## Hf3PtS4Te4 (P2/m), two-dimensional structure, 2-layer
HSE03 results
calculated energy band gap: 0.00 eV

## rock-salt InP (Fm-3m), Ge substituting for P, 1 in 16
DFT (LDA) results
remark: doubtful: it includes the strain energy of another functional's geometry
substitutional energy: 0.49 eV

## HfTeH2 (R3m)
DFT-PBEsol results
average volume per atom: 13.3 Å3/atom

## LiVF4 (Cmmm), (100) surface, 9.6 Å film
PBEsol+SOC results
E_vac − E_F: 6.85 eV

## Ti2In (Cmcm), Ga(In), 1/12 substitution
DFT-PBEsol results
substitutional energy: -0.48 eV

## BaMg6Ga4 (P-6m2)
HISS results
density of states within about 0.4 eV of the Fermi energy: 0.260 states/eV per atom

## Ti6C5 (C2/m), (110) surface, 8.7-Å-thick slab
DFT-PBEsol results
density of states within about 0.2 eV of the Fermi energy: 0.420 states/eV per atom

## CaFe2C2 (Fddd)
DFT-r2SCAN results
density of states within about 0.4 eV of the Fermi energy: 0.325 states/eV per atom

## CaNi4Au8 (C2/m), neutral Au(i), supercell of 26 atoms
DFT-HSE06 results
remark: doubtful: a label or description may not fit the structure that was computed
density of states within about 0.4 eV of the Fermi energy: 0.362 states/eV per atom

## InGaAl2Se6 (Cm)
PBEsol+D3(BJ) results
remark: doubtful: it includes the strain energy of another functional's geometry
E_mix (ref. InAlSe3 and GaAlSe3, both Cmc21): 3.606 meV/atom

## Pd4Au3Al (I4/mmm), neutral Au(Al), supercell of 32 atoms
DFT-r2SCAN results
average outward displacement of the defect's nearest neighbors: 0.059 Å
largest host-atom relaxation distance: 0.109 Å

## Pd2InGa (P4/mmm), (110) surface, 8.7 Å film
DFT-r2SCAN results
density of states within about 0.2 eV of the Fermi energy: 0.366 states/eV per atom

## hexagonal gadolinium oxysulfide, (10-11) surface, 5.9-Å-thick slab
PBEsol+SOC results
surface formation energy: 1.62 J m-2

## MgIn5O8 (F-43m)
DFT (LDA) results
density of states within about 0.4 eV of the Fermi energy: 0.080 states/eV per atom

## Pt2Pd5 (C2/m), (001) surface, 12.2-Å-thick slab
HSE12s results
density of states within about 0.2 eV of the Fermi energy: 1.097 states/eV per atom

## YCu4Zn2 (I4/mmm), (101) surface, 7.8-Å-thick slab
r²SCAN+SOC results
density of states within about 0.2 eV of the Fermi energy: 0.524 states/eV per atom

## Sc2ZrN3 (P-3m1)
DFT-r2SCAN results
average volume per atom: 11.6 Å3/atom

## Ni6Co5Al (Immm)
DFT-r2SCAN results
net magnetization: 1.05 μ_B/atom

## Cu2MnGaSe4 (I-42m)
DFT-PBEsol results
density of states within about 0.4 eV of the Fermi energy: 0.338 states/eV per atom
spin polarisation in the vicinity of the Fermi level: 69.94 %
maximum site-projected spin moment: 3.834 μB

## GaSe2 (P-1)
DFT (LDA) results
calculated energy band gap: 0.27 eV

## zinc-blende cadmium sulfide, Si(Cd), 1/16 substitution
r²SCAN50 results
remark: doubtful
calculated largest spacing between adjacent energy levels near the Fermi level: 2.995 eV
measured: undoped CdS (sphalerite, F-43m): band gap 2.42 eV (298 K)

## ZnCrAlS4 (Imma)
DFT-HSE06 results
calculated largest spacing between adjacent energy levels near the Fermi level: 2.247 eV
calculated occupied-unoccupied gap: 2.247 eV
maximum site-projected spin moment: 2.952 μB

## V6CrGe (Pm-3), neutral vanadium-on-Cr antisite, 32-atom supercell, referenced to the pure elements
DFT-r2SCAN results
E_form: -0.22 eV

## Co7NiB8 (Pm), neutral v(B) (site 3 of 8), 32-atom supercell, referenced to the pure elements
r²SCAN+rVV10 results
E_form: 1.23 eV